First-principles data

| formula | symmetry | functional | result |
|---|---|---|---|
| Hf2RhHg3 | P4mm | PET-MAD-S 1.6 (machine-learned potential) | c44 40.15 GPa; Poisson's ratio νH in the Hill approximation 0.373; aggregate compressional wave velocity VP 3.100 km/s; transverse wave speed cT in a polycrystalline solid 1.394 km/s; θD^el 172.7 K |
| Bi1 P4 S4 Sb3 | P1 | MACE-MPA-0+D3(BJ) (machine-learned potential) | volume per atom 24 Å³ per atom |
| Fe2 Ge1 Mn2 Sc4 Si3 | Pm | GGA-PBEsol | density of electronic states g(E) within roughly 0.4 eV on either side of the Fermi level 0.759 states/eV per atom; near-EF spin polarization -10.04 %; maximum local spin moment 1.579 μB |
| Cl5 Cs1 Ni1 Rb1 | Imm2 | optPBE-vdW | net spin moment 0.1 μ_B/atom |